Compound, Space group, Theory, "Temperature derivative of the energy gap near 300 K at constant lattice parameters, from r2SCAN lattice dynamics [meV/K]"
AlMg2Ge2P5, "C222_1, #20", r²SCAN, -0.363
antifluorite Rb2Se, Fm-3m, r²SCAN, -0.916